Calculated properties

| crystal | space group | system | functional | result |
|---|---|---|---|---|
| In4Ga2P3As3 | Cm | -1.5% uniaxial strain along [001] | GGA-PBEsol | total energy per atom referenced to zero strain 1.677 meV per atom; uniaxial stress (+ tensile, − compressive) -1.410 GPa |
| hafnium zirconium nitride HfZrN2 | P-3m1 | uniaxial strain ε = +0.75% along [11-20] | DFT-LDA | DOS near EF (about ±0.2 eV) 0.273 states/eV per atom; total energy per atom referenced to zero strain 0.877 meV per atom; uniaxial stress (+ tensile, − compressive) 3.582 GPa |